DFT results

r2SCAN+rVV10 predicts that a surface Co atom (bonded to 9 Co, and to 2 C and Mo of the adsorbate; 0.2 Å above the adsorbate-free surface's top heavy atom) beside intact adsorbed Mo(CO)6 on clean Co(0001) (coverage 1.19 per nm²) (remark: at best metastable, as a reacted form is lower) has a minimum bond distance r_min(Co–Co) of 2.43 Å, a longest Co-Co bond distance of 2.60 Å, a minimum Co–C bond distance to the adsorbed species of 2.06 Å, a largest Co(surface)–C(adsorbate) bond distance of 2.12 Å and a Co–Mo bond length to the adsorbate of 2.66 Å.